First-principles data

formula & symmetry & system & functional & ionization potential [eV] \\
\hline
Cu3Ti2Nb2O12 & Pn-3 & (100) surface & r2SCAN+U & 7.02 \\
Sr3AlN3 (11-1) surface & P21/c, No. 14 & - & r2SCAN+rVV10 & 2.12 \\